Calculations on the Ta8Ru (110) surface in I4/mmm, No. 139 (13.8 Å film) with HISS (remark: doubtful: it includes the strain energy of another functional's geometry) yield a γ_surf of 3.0 J/m².
With PET-OMat-S (machine-learned potential), we obtain for the CrB-type HfAl (110) surface (6.2 Å film) a γ_surf of 1.9 J/m².
Calculations on the Ba3LaO4 (010) surface in C2/m, No. 12 (3.8 Å film) with BEEF-vdW (remark: doubtful: it includes the strain energy of another functional's geometry) yield a γ_surf of 0.4 J/m².
With optB88-vdW, we obtain for the La2Ir2Cu (100) surface in Immm, No. 71 (8.6 Å film) (remark: doubtful: it includes the strain energy of another functional's geometry) a γ_surf of 1.4 J/m².
With DFT-PBEsol, we obtain for the SrNi4In2 (101) surface in I4/mcm, No. 140 (11.0 Å film) a γ_surf of 1.2 J/m².
With DFT-PBEsol, we obtain for the (010) face of pucherite (BVO) (11.9 Å film) a γ_surf of 0.3 J/m².
Calculations on the La4YSn3 (101) surface in I4/mcm, No. 140 (5.6 Å film) with HISS (remark: doubtful: it includes the strain energy of another functional's geometry) yield a γ_surf of 0.9 J/m².
Calculations on the (11-20) surface of In4AlN3P2 in R3m (3.7 Å film) with BEEF-vdW (remark: doubtful: it includes the strain energy of another functional's geometry) yield a γ_surf of 0.4 J/m².
Calculations on the (010) surface of In4GaP4As in Imm2 (8.2 Å film) with DFT-HSE06 (remark: doubtful: it includes the strain energy of another functional's geometry) yield a γ_surf of 0.6 J/m².
With HISS, we obtain for the Y7Pd2S2 (010) surface in Imm2, No. 44 (7.4 Å film) (remark: doubtful: it includes the strain energy of another functional's geometry) a γ_surf of 1.4 J/m².
Calculations on the Y3AuZn2 (11-20) surface in P-3m1, No. 164 (12.5 Å film) with vdW-DF3-opt2 (remark: doubtful: it includes the strain energy of another functional's geometry) yield a γ_surf of 1.2 J/m².
Calculations on the TaRu5 (10-10) surface in P-62m, No. 189 (4.1 Å film) with DFT-r2SCAN yield a γ_surf of 3.0 J/m².
With r²SCAN+rVV10, we obtain for the BaPd2InAl (100) surface in P4/nmm, No. 129 (9.1 Å film) a γ_surf of 1.0 J/m².
Calculations on the BaRhPd2Ga4 (11-20) surface in R-3m, No. 166 (4.2 Å film) with DFT-PBEsol yield a γ_surf of 1.1 J/m².
With DFT-PBEsol, we obtain for the MgPb3SnS5 (11-20) surface in R3m, No. 160 (6.1 Å film) a γ_surf of 0.6 J/m².
Calculations on the cesium peroxide (110) surface in Cmce, No. 64 (10.6 Å film) with r²SCAN+D4 yield a γ_surf of 0.3 J/m².
Calculations on the TiPd2 (001) surface in I4/mmm, No. 139 (8.6 Å film) with MACE-MPA-0 (machine-learned potential) yield a γ_surf of 1.4 J/m².
With DFT-PBEsol, we obtain for the CuO2Br (11-20) surface in R-3m, No. 166 (6.3 Å film) a γ_surf of 0.5 J/m².
With PET-OMat-S (machine-learned potential), we obtain for the MnFe2Co (110) surface in Pmm2, No. 25 (10.2 Å film) a γ_surf of 2.6 J/m².
With PET-MAD-S 1.6 (machine-learned potential), we obtain for the Au3InAl (010) surface in P21/m, No. 11 (4.3 Å film) a γ_surf of 0.8 J/m².
Calculations on the InGa2AlO6 (001) surface in C2/c, No. 15 (5.2 Å film) with DFT (LDA) (remark: doubtful: it includes the strain energy of another functional's geometry) yield a γ_surf of 1.4 J/m².
Calculations on the Rh5Ge2Si (100) surface in Pbam, No. 55 (5.4 Å film) with DFT-HSE06 (remark: doubtful: it includes the strain energy of another functional's geometry) yield a γ_surf of 1.9 J/m².
With EAM (force field), we obtain for the Ta3Ni4 (100) surface in I4/mmm, No. 139 (6.3 Å film) a γ_surf of 2.2 J/m².
With DFT-PBEsol, we obtain for the cadmium diarsenide (001) surface in P41212, No. 92 (5.1 Å film) a γ_surf of 0.3 J/m².
With r²SCAN+rVV10, we obtain for the TiTaMn (110) surface in I4mm, No. 107 (10.7 Å film) (remark: doubtful: it includes the strain energy of another functional's geometry) a γ_surf of 2.8 J/m².
Calculations on the Cd4S3Te (11-20) surface in R3m, No. 160 (10.6 Å film) with Stillinger-Weber (force field) yield a γ_surf of 0.8 J/m².
With DFT-PBEsol, we obtain for the Ba3Mg2 (101) surface in P4/mmm, No. 123 (12.6 Å film) a γ_surf of 0.5 J/m².
Calculations on the PdAu2Cu2Zn2 (001) surface in C2/m, No. 12 (18.8 Å film) with vdW-DF3-opt2 (remark: doubtful: it includes the strain energy of another functional's geometry) yield a γ_surf of 1.5 J/m².
With HSE03, we obtain for the α-Zr2N2S (11-20) surface (3.6 Å film) (remark: doubtful: it includes the strain energy of another functional's geometry) a γ_surf of 1.5 J/m².
Calculations on the uranium borocarbide (100) surface in Cmcm, No. 63 (3.6 Å film) with SG4 (remark: doubtful: it includes the strain energy of another functional's geometry) yield a γ_surf of 2.8 J/m².
Calculations on the BaInGa2Ge (100) surface in C2, No. 5 (7.2 Å film) with DFT-r2SCAN (remark: doubtful: it includes the strain energy of another functional's geometry) yield a γ_surf of 0.5 J/m².
With DFT-PBEsol, we obtain for the PdNi2InSb (11-20) surface in P3m1, No. 156 (8.4 Å film) a γ_surf of 1.2 J/m².